WSnS3Te (Imm2), (110) surface, 10.5 Å film
functional: r²SCAN
DOS within ~0.2 eV of EF: 0.188 states/eV per atom

B2 RuV
functional: optB88-vdW
DOS within ~0.4 eV of EF: 1.719 states/eV per atom

Al2PN (Cm), Zn substituting for Al (site 2 of 4), 5.56% Zn
functional: GGA-PBEsol
a-axis length: 6.051 Å
cell parameter along the b axis: 10.39 Å
lattice parameter c: 5.575 Å
avg. dopant–NN distance: 1.989 Å
volume change per atom: -0.048 %

BiHf2NaO6 (C2/m), Nb substitutional on Hf, 1 in 6
functional: r²SCAN
a-axis length: 11.00 Å
cell parameter along the b axis: 5.719 Å
lattice parameter c: 5.458 Å
average of the 5 shortest interatomic distances from the doping site: 2.038 Å
volume change per atom: -4.065 %

Mo4RhV5 (P4/mmm), (110) surface plane, 4.3 Å film
functional: r²SCAN
average nearest-neighbour interatomic distance: 2.455 Å
film thickness (nucleus to nucleus): 2.014 Å
shortest nearest-neighbor distance: 2.449 Å

C2FeY2 (C2/m), (001) surface plane, 5.6 Å film
functional: HSE
remark: doubtful: it includes the strain energy of another functional's geometry
surface energy: 1.6 J m-2

Ag6Au2Sb, (010)-oriented film, about 13 Å thick (on the ordered crystal's own axes)
functional: HSE
workfunction: 4.0 eV

Sc3GaO6 (Cmc21), neutral O vacancy (site 1 of 4), 40-atom cell
functional: HSE
largest displacement magnitude among host-lattice atoms: 0.208 Å

Ir2CoZn (R3m)
functional: r²SCAN
total magnetic moment per atom: 0.7 μB per atom

O4SiTi (F-43m), vanadium substitutional on Si, 1 in 4
functional: GGA-PBEsol
substitutional energy: 1.9 eV

Co2NiRhW2 (C2)
functional: SevenNet-l3i5 (machine-learned potential)
enthalpy of formation: -0.1 eV atom⁻¹

CuGeP3Si (Cm), (010) surface plane, 3.7 Å film
functional: HSE
electron affinity χ: 4.2 eV